DFT results

With DFT (r2SCAN), we obtain for the (010) surface of TiAl (Pmma) (13.5 Å film) an electron work function of 4.02 eV.
With DFT (PBEsol), we obtain for Pd substituting for Ni (next to 2 Fe, 2 Mn and 8 Ni) in MnFeNi6 (P4/mmm) (1 in 24) an energy of substitution of 0.21 eV.
Calculations on the BaSr2Ga2Si2(100) surface (Immm) (10.4 Å thick film) with DFT (PBEsol) yield a surface energy σ of 0.92 J/m².
With rVV10, we obtain for a sheet of ordered MoSSe0.5Te0.5 (Pm) (1L) (remark: doubtful) a harmonic average of the effective mass of holes over crystal directions of 0.729 m0.